With r²SCAN, we obtain for Zn3Pb3Se5Te [P3m1] (remark: without LO-TO splitting) a top optical phonon of 214 cm-1. With HSE, we obtain for ScPtPdIn [F-43m] (remark: without LO-TO splitting) a top optical phonon of 218 cm-1.